Within r²SCAN, tetragonal CaAg2O4 [I41/a] is found to have a F_vib(50 K) of 62 meV per atom, a F_vib(100 K) of 60 meV per atom, a F_vib(200 K) of 50 meV per atom, a F_vib(298 K) of 33 meV per atom, a F_vib(600 K) of -57 meV per atom and a F_vib(1000 K) of -233 meV per atom.

Electrons as charge carriers in monoclinic CuSnSbSe3 [P21/m] was studied in HSE06 with spin–orbit coupling, where its thermoelectric power at room temperature and a carrier density of 1e+18 cm⁻³ equals -525 μV K⁻¹, its thermoelectric power at room temperature and a carrier density of 1e+19 cm⁻³ equals -333 μV K⁻¹, its thermoelectric power at room temperature and a carrier density of 1e+20 cm⁻³ equals -168 μV K⁻¹ and its thermoelectric power at room temperature and a carrier density of 1e+21 cm⁻³ equals -46 μV K⁻¹.

Within r²SCAN, tetragonal CuGa3P2Se2 [P-4m2] is found to have a single-axis rms displacement u_rms (Cu, 298 K) of 0.124 Å, a single-axis rms displacement u_rms (Ga, 298 K) of 0.088 Å, a single-axis rms displacement u_rms (P, 298 K) of 0.081 Å and a single-axis rms displacement u_rms (Se, 298 K) of 0.090 Å.

CdZnTe2 [P-4m2] was studied in HSE06 with spin–orbit coupling, where its intrinsic Seebeck coefficient along the a axis at 900 K equals -552 μV K⁻¹ and its thermopower S (undoped, c direction, 900 K) equals -538 μV K⁻¹.

trigonal Nd2O2(CN2) [P-3m1] (300 K) was studied in r²SCAN, where its median phonon MFP for thermal transport equals 30 nm, its median vg of heat-carrying phonons equals 2.8 km/s and its median τph (heat carriers) equals 11 ps.

Within HSE06, Ca4TaN4 [P-1] is found to have a high-frequency dielectric constant of 6.69, a refr. index of 2.59, a birefringence of 0.235, a sub-gap reflectivity R of 0.196 and an electronic polarizability of 23.2 Å³ per formula unit.

Within r²SCAN+rVV10, Mg2Sn2As3P [C2] (at 300 K) is found to have a frequency ω at which the normalized cumulative κL of 100 nm grains reaches 50% of 52 cm⁻¹ and a frequency ω at which the normalized cumulative κL of 100 nm grains reaches 90% of 128 cm⁻¹.

cubic ZnRh2Se4 [Fd-3m] was studied in r²SCAN, where its Froehlich coupling parameter of the electron polaron equals 0.069, its conduction-band polaron binding energy equals 1.3 meV, its polaronic electron mass equals 0.30 m0, its Fröhlich electron-phonon coupling parameter for holes equals 0.157, its hole polaron binding energy equals 3.1 meV and its m_pol (holes) equals 1.3 m0.

Electrons as charge carriers in tetragonal GaAlSb2 [I-42d] was studied in r²SCAN with spin–orbit coupling (remark: The undoped crystal's own electrons and holes change the coefficient by 10 μV/K or more up to 10¹⁸ per cm³ at 900 K, and the second set's often at heavier doping and lower temperature too. Those values hang on the gap, and on giving electrons and holes the same relaxation time. r2SCAN usually makes a gap too narrow. HSE06 gives these bands a gap of 1.23 eV), where its peak thermoelectric power factor per relaxation time at room temperature for a thermopower magnitude of 100 μV/K or more equals 22 ×10¹⁰ W/(m K² s).

Within r²SCAN, orthorhombic CaYRh2Zn [Imm2] is found to have a u_rms(Rh) along a at 298 K of 0.095 Å, a b-axis RMS displacement of Rh at 298 K of 0.094 Å, an rms thermal displacement of Rh atoms parallel to c at 298 K of 0.103 Å, a u_rms(Zn) along a at 298 K of 0.083 Å, a b-axis RMS displacement of Zn at 298 K of 0.100 Å and an rms thermal displacement of Zn atoms parallel to c at 298 K of 0.115 Å.

Within HSE06 with spin–orbit coupling, electrons as charge carriers in hexagonal K3Ta3O6(BO3)2 [P-62m] is found to have a peak thermoelectric power factor per relaxation time at room temperature for a thermopower magnitude of 100 μV/K or more of 3.6 ×10¹⁰ W/(m K² s).

Hole transport in monoclinic BaB2S4 [Cc] was studied in HSE06 with spin–orbit coupling, where its thermoelectric power at 900 K and a carrier density of 1e+18 cm⁻³ equals 806 μV K⁻¹, its thermoelectric power at 900 K and a carrier density of 1e+19 cm⁻³ equals 607 μV K⁻¹, its thermoelectric power at 900 K and a carrier density of 1e+20 cm⁻³ equals 409 μV K⁻¹ and its thermoelectric power at 900 K and a carrier density of 1e+21 cm⁻³ equals 210 μV K⁻¹.

triclinic BaAl2GeS6 [P1] was studied in r²SCAN (remark: signs depend on the cell's orientation), where its piezoelectric stress constant (e31) equals 0.09 C/m², its piezoelectric stress constant (e32) equals 0.01 C/m², its piezoelectric stress constant (e33) equals 0.42 C/m², its piezoelectric stress constant (e34) equals 0.21 C/m², its piezoelectric stress constant (e35) equals 0.03 C/m² and its piezoelectric stress constant (e36) equals 0.16 C/m².

Within r²SCAN and r²SCAN+rVV10, MgCd3Te4 [I-42m] is found to have a maximum Pockels coefficient r_max of 5.32 pm/V, a (n³r)_max of 91.6 pm/V and a max. EO figure of merit n³r/εr (εr parallel to the field) of 9.68 pm/V.

Within r²SCAN, monoclinic Ca2YVO6 [P21/c] is found to have a high-frequency dielectric constant of 5.34, a phonon contribution to the static permittivity of 91.0, a refr. index of 2.31, a birefringence of 0.052, a sub-gap reflectivity R of 0.157 and an electronic polarizability of 17.3 Å³ per formula unit.

orthorhombic K2S3 [Cmc21] was studied in r²SCAN and r²SCAN+rVV10 (remark: signs depend on the cell's orientation), where its r33 Pockels coefficient equals 13.2 pm/V, its r51 Pockels coefficient equals 10.0 pm/V, its r13 Pockels coefficient equals 7.88 pm/V, its r23 Pockels coefficient equals 1.76 pm/V and its r42 Pockels coefficient equals 1.73 pm/V.

trigonal Gd2CF2 [P-3m1] (600 K) was studied in r²SCAN, where its lattice thermal conductivity along the a axis equals 3.3 W/mK, its phonon thermal conductivity along b equals 3.3 W/mK and its phonon thermal conductivity parallel to c equals 2.1 W/mK.

orthorhombic MnNiSi was studied in PBEsol, where its resistivity ρa at room temperature equals 26 uOhm cm, its ρ (I ∥ b) at room temperature equals 23 uOhm cm and its ρ (I ∥ c) at room temperature equals 32 uOhm cm.

monoclinic LaBiO3 [C2/c] was studied in r²SCAN, where its formation energy from the elements equals -2.45 eV/atom.

Within r²SCAN+U, Ba3Cr2MoO9 [P63/mmc] is found to have a Mo–O nearest-neighbor distance of 1.93 Å, a Cr–O nearest-neighbor distance of 1.95 Å and a Ba–O nearest-neighbor distance of 2.76 Å.

Within HSE06 with spin–orbit coupling, monoclinic Ag2GeTe3 [Cc] is found to have an undoped electrical conductivity over relaxation time along the third principal axis at room temperature of 0.0025 ×10¹⁸ per Ω m s, an undoped electrical conductivity over relaxation time along the third principal axis at 600 K of 0.11 ×10¹⁸ per Ω m s and an undoped electrical conductivity over relaxation time along the third principal axis at 900 K of 0.47 ×10¹⁸ per Ω m s.

Ga2TeSeS [Cc] was studied in r²SCAN+rVV10 and r²SCAN, where its elastic stiffness constant C46 equals -2.5 GPa.

trigonal Fe2Co3Ge [P-3m1] (300 K) was studied in r²SCAN, where its third- to second-order force ratio F3/F2 in percent at classical thermal displacements equals 13, its percent 4-phonon contribution to τ⁻¹ of heat-carrying phonons equals 16 and its wave-like tunneling share of κL in percent equals 1.

Hole transport in tetragonal ZnBeTe2 [I-42d] was studied in HSE06 with spin–orbit coupling, where its (S²σ/τ)_max at room temperature equals 5.6 ×10¹⁰ W/(m K² s), its (S²σ/τ)_max at T = 600 K equals 16 ×10¹⁰ W/(m K² s) and its (S²σ/τ)_max at T = 900 K equals 31 ×10¹⁰ W/(m K² s).